Calculated properties

crystal	symmetry	case	theory	remark	density of states within about 0.4 eV of the Fermi level [states/eV per atom]
YWO4	C2/c, #15	Y-site Ba (Ba_Y), 1 of 4 replaced	DFT-HSE06	-	0.137
Ca4Ag16Bi3Sb	P-43m, #215	-	r²SCAN+SOC	doubtful	0.332